DFT results

formula, case, method, remark, binding energy E_b of the cobalt 2p3/2 level with respect to the Fermi energy after calibration to one experimental line [eV]
pristine Co(0001), "surface Co atom (bonded to 9 Co, and to F of the adsorbate; 0.1 Å above the adsorbate-free surface's top heavy atom; one of 4 alike) beside reacted F2 (split into 2 × F (on Co)), adsorbed at an areal density of 1.19/nm²", r2SCAN ΔSCF on r2SCAN+rVV10 geometries, "its lab check passed, but had no case like this; its calibration, in a metal, may not carry over; other products may be lower; about the mean of a spin-split line", 778.30
pristine CoSi2(111) terminated by a complete Si–Co–Si triple layer, "surface Co atom (bonded to H and 7 Si, and to Al of the adsorbate; 0.4 Å below the adsorbate-free surface's top heavy atom) beside reacted AlHMe2 (split into CH3Al (on Co and Si), H (on Co and Si) and CH3 (on Si)), adsorbed at an areal density of 0.91/nm²", PBEsol ΔSCF on r2SCAN+rVV10 geometries, "its lab check passed, but had no case like this; its calibration, in a metal, may not carry over; other products may be lower", 778.57